At the HSE level, a sodium-on-gallium substitution (NaGa) in gallium(III) nitride (GaN) (charge 0, spin 1, about Cs symmetry, nucleus: Na with 4 N at 2.18 to 2.25 Å, part of the defect, 2.25 Å from the atom with the most spin) (remark: the isotropic part lacks core polarization) shows a principal ²³Na hyperfine coupling constant (smallest in magnitude) of -0.24 MHz, a ²³Na HFC principal value A$_{i}$ (middle in magnitude) of -5.36 MHz and a ²³Na HFC principal value A$_{i}$ (largest in magnitude) of -19.2 MHz.

According to HSE, the sodium interstitial ($\mathrm{Na_{i}}$) in alpha-quartz silicon dioxide in P3$_{2}$21 (charge 0, spin 1/2, about C1 symmetry, nucleus: Na with 6 O at 2.18 to 2.42 Å, part of the defect, 2.71 Å from the atom with the most spin) (remark: this charge is never the stable one; the isotropic part lacks core polarization) has a principal ²³Na hyperfine coupling constant (smallest in magnitude) of 6.89 MHz, a ²³Na HFC principal value A$_{i}$ (middle in magnitude) of 6.98 MHz and a ²³Na HFC principal value A$_{i}$ (largest in magnitude) of 8.31 MHz.